DFT results

aqueous [SrCl(H2O)7]⁺, square antiprismatic, singlet by B3LYP-D4/C-PCM with no outer waters → d(Sr–Cl) 3.034 Å, shortest Sr–O(water) distance 2.603 Å, Sr–H2O bond length (max) 2.677 Å